{"compound": "Ag2HgSnSe2Te2", "space_group": "Fmm2, orthorhombic", "system": "Bi incorporated on the Hg sublattice, 1 in 4", "method": "PBEsol", "density of states within about 0.4 eV of the Fermi energy [states/eV per atom]": 0.174}
{"compound": "V2Te3", "space_group": "R-3, rhombohedral", "method": "r2SCAN", "remark": "not the ground state", "formation enthalpy [eV atom⁻¹]": -0.55}